Within r2SCAN ΔSCF on r2SCAN+rVV10 geometries, a surface Ru atom (bonded to 6 Al and 4 Ru, and to Cl of the adsorbate; 0.1 Å above the adsorbate-free surface's top heavy atom; one of 2 alike) beside adsorbed atomic Cl on pristine RuAl(110) (adsorbate coverage of 1.00 per nm²) (remark: its lab check passed, but had no case like this) is found to have a core-level Ru 3d5/2 binding-energy shift (relative to the substrate's own line) of -0.01 eV, an initial-state part of the Ru 3d5/2 shift (relative to the substrate's own line) of 0.14 eV and a final-state (screening) part of the Ru 3d5/2 shift (relative to the substrate's own line) of -0.15 eV.